| Formula | Case | Theory | Remark | Nuclear quadrupole coupling constant C_Q of ¹⁷O [MHz] |
|---|---|---|---|---|
| low-density non-crystalline InGaZnO₄ (mass density 5.24 g/cm³) | O atom (bonded to 1 In, 1 Ga and 1 Zn; 3.28 Å from the defect) at interstitial H (charge -1; as H on metal; nearest metals In at 1.8 Å, Zn at 2.7 Å, Zn at 2.7 Å, Ga at 2.9 Å and Ga at 3.3 Å) | HSE06 on r²SCAN geometries | such values missed their lab check; a learned potential made the glass; usually not the lowest form at this charge | 5.30 |